Calculated properties

Q: What does r²SCAN on r²SCAN+rVV10 geometries give for a free-standing (111) film of 8 cation layers cut from non-polar orthorhombic (Pbcn) HfO2 (indexed on a 4.9 × 5.7 × 5.2 Å cell, bare) (remark: not checked against measurements; it may have no barrier to the lower form; only metastable)?
A: The surface formation energy (mean of both faces) is 1.49 J/m^2, the energy with respect to the bulk monoclinic (P21/c) phase is 371.8 meV per cation and the magnitude of the vacuum-level step across the film is 0.00 eV.

Q: What does r²SCAN+rVV10 give for a free-standing Hf₀.₅Zr₀.₅O₂ slab (parent phase: polar orthorhombic Pca21, orientation: (111), cation layers: 10) (polar axis c, Hf and Zr in alternate planes, with 1 × (OH⁻ added on the positive face and H⁺ added on the negative face) per 45 Å² cell) (remark: not checked against measurements)?
A: The surface formation energy (mean of both faces, relative to the crystal and free H2O at 0 K) is 1.23 J/m^2, the relative energy (references: bulk monoclinic P21/c and free H₂O, 0 K) is 212.6 meV per cation, the ΔE_bulk of the parent phase relative to the m-phase (P21/c) is 38.7 meV per cation and the H₂O adsorption energy per pair of charges placed on the faces, relative to the clean slab (negative if exothermic) is -3.344 eV.